Computed values

Formula; Symmetry; Case; Theory; Result; experimental value
BaMo2P2; Immm; -; r2SCAN; volume 20.8 Å³ per atom; -
ordered BaMg0.5Cd1.5; R-3m; -; PBEsol; resistivity at 300 K 86.3 μΩ cm; -
CaGe2P2; R-3m; -; r²SCAN+rVV10; energy of formation -0.50 eV per atom; -
CsRbO; F-43m; -; HSE06; calculated least direct gap 3.44 eV; -
zinc phosphorus trisulfide; C2/m; -; r²SCAN+rVV10; "hole mass in the heaviest direction 5.56 mₑ; holes' distance to the next band at their edge 0.74 eV"; -
Mg3CAs; Pm-3m; -; PBE; "density 3.20 g/cm³; energy above competing phases 256 meV/atom; cohesive energy 3.12 eV/atom; states at Fermi level 0.78 per eV per atom"; -
Ti2Cd; I4/mmm; -; isotropic Eliashberg theory in PBEsol; superconducting temperature by isotropic Eliashberg theory 0.4 K; -
TiSi17N24; Pm; -; r2SCAN; volume 10.6 Å³ per atom; -
Ni2InSb; Pmma; -; phonons alone in r²SCAN, at 300 K; mean free path of electrons at 300 K in r2SCAN 14.4 nm; -
BeSiP2; P-4m2; carriers: holes, per-atom: 0.1; r2SCAN; "superconducting temperature with 0.1 holes per atom in r2SCAN 6.5 K; superconducting temperature by anisotropic theory with 0.1 holes per atom in r2SCAN 6.8 K; electron-phonon coupling λ with 0.1 holes per atom in r2SCAN 0.58; logarithmic mean energy of the phonons that couple with 0.1 holes per atom in r2SCAN 31.1 meV"; -
Sr4Bi3Te; Pm-3m; -; r2SCAN; energy of formation -1.04 eV per atom; -
antimony sulfide; P2_1/m; -; r²SCAN, of the electrons alone, at long wavelengths; "refractive index 3.092; birefringence 0.806"; "Sb2S3 (Pnma): refractive index = 3.308 (at 1550 nm, crystalline state, ellipsometry); Sb2S3 (stibnite, Pnma): size of the birefringence = 0.22 (single crystal, at 656 nm, difference of two measured principal indices)"
Hg2NbCl7; Cc; temperature: 300, bands: hse06, carriers: holes, doping: 19; strained cells' levels (r²SCAN, without spin-orbit coupling); holes' deformation potential 2.4 eV; -
ZrSeS2; Pm; temperature: 300; Boltzmann equation in r²SCAN+rVV10; "mean lattice thermal conductivity at 300 K by the Boltzmann equation in r2SCAN 2.95 W/(m K); lattice thermal conductivity in its worst direction at 300 K by the Boltzmann equation in r2SCAN 0.45 W/(m K); ratio of the lattice thermal conductivity in r2SCAN with dispersion forces at 300 K in the best direction to that in the worst 11.9; mean width of the phonons, as a share of their frequency, in r2SCAN with dispersion forces at 300 K 2.5 %; share of the lattice thermal conductivity that is tunnelling between modes at 300 K by the Boltzmann equation in r2SCAN 5 %"; -
ScSn5; Cmcm; -; PBEsol; net moment 0.00 μB per atom; -
Ho3SbO3; C2/m; temperature: 300; r2SCAN; "lattice thermal conductivity in its best direction at 300 K by the Boltzmann equation in r2SCAN 3.10 W/(m K); mean lattice thermal conductivity with one isotope of each element at 300 K by the Boltzmann equation in r2SCAN 2.27 W/(m K); share of the heat-carrying phonons' scattering that is by four-phonon collisions at 300 K by the Boltzmann equation in r2SCAN 14 %; free path beyond which half of the heat is carried at 300 K by the Boltzmann equation in r2SCAN 17.8 nm; lattice thermal conductivity along a at 300 K by the Boltzmann equation in r2SCAN 1.93 W/(m K); lattice thermal conductivity along b at 300 K by the Boltzmann equation in r2SCAN 3.10 W/(m K)"; -